Calculated properties

When gaseous AsH2(OtBu) (name: (tert-butoxy)arsine) is calculated with ωB97M-V//ωB97X-D3(BJ) (remark: the ion is at best metastable), the As 4p share of the extra electron's orbital in the relaxed anion is 67 %, the O 2p share of the extra electron's orbital in the relaxed anion is 21 %, the share of the extra electron's orbital in the relaxed anion that lies outside the free atoms' occupied shells is 5 % and the root-mean-square radius of the extra electron's orbital in the relaxed anion is 2.2 Å.